DFT results

1. Zn-substituted wurtzite GaN, 6.25% on cation sites, with 2.08% of N sites vacant to compensate, σ = 0, single SQS configuration, Ga₄₅Zn₃N₄₇: r2SCAN+rVV10 Q_Bader(Ga), mean 1.66 e, Q_Bader(Zn), mean 1.08 e, Q_Bader(N), mean -1.66 e
2. layered Al-doped Pca2₁ HfO₂, Al on 6.25% of cation sites filling adjacent cation planes ⊥ b in turn, with compensating vacancies on 1.56% of O sites, shift-across path via Pbcm (O crosses the cation planes), homogeneous reversal, Hf₃₀Al₂O₆₃ cell, zero stress: r2SCAN+rVV10 (remark: this method missed its lab check; real films switch at far lower fields) Ec (intrinsic, max. path slope, forward) 17.3 MV/cm, intrinsic coercive field from the maximum slope of the switching path, backward 19.0 MV/cm
3. charge-compensated Gd/Ga co-doped polar orthorhombic Hf₀.₅Zr₀.₅O₂ (Pca2_1) with Gd on 3.12% and Ga on 3.12% of cation sites and vacancies on 1.56% of O sites, fully relaxed, one Hf₁₅Zr₁₅GdGaO₆₃ SQS, lowest unconstrained polarization switching pathway found for 32 f.u.: HSE06 on r2SCAN+rVV10 geometries (remark: 4f levels left out) calculated Eg (at the transition state) 5.42 eV
4. α-Al2O3 (R-3c), interstitial O, charge -1, spin 1/2, about C2 symmetry, nucleus: O with 3 Al at 1.84 to 1.99 Å and 1 O at 1.86 Å, part of the defect and with the most spin, mean of 2 alike: r2SCAN on HSE06 geometries (remark: this charge is never the stable one) oxygen-17 quadrupole coupling constant (QCC) -5.67 MHz, spin density integrated over the atom's Voronoi cell 0.460 electrons
5. the reaction CHOH* → HCO* + H* on Ni/Si-terminated NiSi(111): harmonic transition-state theory on optB88-vdW//rev-vdW-DF2 (remark: the same calculation in rev-vdW-DF2 missed its lab check on barriers) log10(kf/s⁻¹) at 200 °C 9.1, log10(kf/s⁻¹) at 300 °C 9.8, log10(kf/s⁻¹) at 400 °C 10.2, 300 °C reverse rate constant per site at unit coverages, log10(k/s⁻¹) -2.0
6. bare Ru(0001), tetrakis(ethylmethylamido)hafnium adsorbed on a full inhibitor layer of butanal (bound by butanal → C4H7O* + ½ H2; 3.8 per nm²), less one molecule per cell,, 1.57 nm² cell: optB88-vdW//r2SCAN+rVV10 (remark: not checked against measurements) E_ads of the molecule (negative = bound) -1.36 eV
7. chain-C6 adsorbed on Al/Ir-terminated IrAl(110), chain-C6: a chain of bare carbon atoms: r2SCAN+rVV10//rev-vdW-DF2 (remark: the same calculation in rev-vdW-DF2 missed its lab check) E_form using CH₄ gas and H₂ gas as references 12.52 eV
8. Cl-terminated Si(100)-(2×1), one Cl per surface dimer atom, reaction Cl* + PH2(tBu) → PH(tBu)* + HCl (PH2(tBu) = (tert-butyl)phosphine), lateral cell area: 1.18 nm²: optB88-vdW//r2SCAN+rVV10 (remark: r2SCAN+rVV10 missed its lab check on barriers; a higher saddle may lie on the way; the saddle may be that of another motion) ΔE‡ (from the adsorbed state) 1.12 eV, transition-state energy relative to the separated reactants 0.73 eV